compound, functional, result
PrAlO3(01-12) grown on KF(100), r2SCAN+rVV10, shortest interatomic distance across the interface 2.48 Å
LaNi2(110) grown on trigonal GeO2(10-11), r2SCAN+rVV10, shortest interatomic distance across the interface 2.26 Å
Ag(100) grown on ZrCoBi(100), r2SCAN+rVV10, shortest interatomic distance across the interface 2.48 Å; interfacial dipole 0.605 eV
"P-4m2 Si3Ge(112) [diamond structure (110)] on P43212 SiO2(101), fit 2", r2SCAN+rVV10, shortest interatomic distance across the interface 1.65 Å
Ti2InN(0001) grown on MgO(100), r2SCAN+rVV10, shortest interatomic distance across the interface 2.42 Å; interfacial dipole 2.68 eV
"Au(111) grown on Bi4Si3O12(100), coincidence cell 3", r2SCAN+rVV10, shortest interatomic distance across the interface 2.25 Å; interfacial dipole 0.439 eV
"P63/mmc Ru(0001) on F-43m GaAs(110), fit 3", r2SCAN+rVV10, shortest interatomic distance across the interface 2.37 Å; interfacial dipole 0.960 eV
ZnRh2O4(110) grown on cubic C(110), r2SCAN+rVV10, shortest interatomic distance across the interface 1.40 Å
"MnPt(001) grown on CsCl(110), coincidence cell 2", r2SCAN+rVV10, shortest interatomic distance across the interface 2.63 Å
Ni2In3(01-11) grown on YNiBi(110), r2SCAN+rVV10, shortest interatomic distance across the interface 2.62 Å; interfacial dipole 0.728 eV
Al(100) grown on Cu3VSe4(100), r2SCAN+rVV10, shortest interatomic distance across the interface 2.49 Å
"IrGe(001) grown on BeSe(110), coincidence cell 2", r2SCAN+rVV10, shortest interatomic distance across the interface 2.23 Å; interfacial dipole -0.300 eV
"Pb(110) grown on SnO2(110), coincidence cell 3", r2SCAN+rVV10, shortest interatomic distance across the interface 2.31 Å; interfacial dipole -2.09 eV
Fm-3m Au(111) on Cmcm CsCuO(110), r2SCAN+rVV10, shortest interatomic distance across the interface 3.64 Å; interfacial dipole 3.39 eV
Au(111) grown on NdAlO3(11-20), r2SCAN+rVV10, shortest interatomic distance across the interface 2.36 Å; interfacial dipole 0.725 eV
NbP(101) grown on cubic CdSe(110), r2SCAN+rVV10, shortest interatomic distance across the interface 2.58 Å; interfacial dipole 0.0650 eV